Simulation summary

1. InBi (indium bismuthide) (Immm, no. 71), +1% uniaxial strain parallel to [100]: DFT-PBEsol unit cell dimension a 3.302 angstrom, cell length b 5.691 angstrom, c-axis length 6.212 angstrom, density ρ 9.213 g/cm^3, average nearest-neighbor distance ⟨d_NN⟩ 3.106 angstrom, shortest In nearest-neighbour distance 3.106 angstrom
2. KGeI3 (potassium germanium iodide) (Pm-3m, no. 221): DFT-PBEsol E_f -0.92 eV/atom
3. Cs2SrV4O12 (P4/mmm, no. 123), -3% uniaxial strain parallel to [001]: DFT-PBEsol hole effective mass (harmonic mean over directions) 2.352 m0, elastic strain energy 3.582 meV per atom, longitudinal stress in uniaxial tension (+) or compression (−) -1.972 GPa
4. Hg3Sb (Pmm2), on the lattice of Ag3Sb: PET-OMat-S (machine-learned potential) bulk elastic modulus 153 GPa
5. In2TeS (Fmmm), -1% biaxial strain in the (100) plane: PET-MAD-S 1.6 (machine-learned potential) elastic strain energy 0.655 meV per atom, mean in-plane normal stress in the tension-positive convention -0.366 GPa
6. ZrN (zirconium nitride) (P63/mmc, no. 194), (0001)-plane biaxial strain: +0.8%: DFT-r2SCAN (remark: doubtful) mean Fermi speed 4.641 10⁵ m/s
7. KLaZr2O6 (Amm2, no. 38): DFT-PBE hole effective mass (harmonic mean over directions) 1.458 m0
8. tetragonal potassium niobate, under biaxial strain of +2.25% in the (001) plane, other dimensions fixed: GW (G0W0 from PBE) computed smallest valence-to-conduction band gap at the same k-point 3.333 eV
9. Rb2PbCl6 (rubidium hexachloroplumbate) (Fm-3m, no. 225): SCAN computed smallest valence-to-conduction band gap at the same k-point 1.350 eV
10. ordered Zr0.5Hf0.5H (Pmm2, no. 25), lattice fixed to that of ZrTiH2: DFT-PBE density of states within about 0.4 eV of the Fermi energy 0.474 states/eV per atom
11. Si3C (R3m, no. 160), -3% uniaxial strain parallel to [0001]: PET-OMAD-S (machine-learned potential) frequency of the lowest Γ-point optical mode (negative values denote imaginary frequencies) 135.3 1/cm
12. RuNiAl3 (I4mm), at 7.5 GPa: PET-OMat-S (machine-learned potential) cell volume per atom 12.8 Å3/atom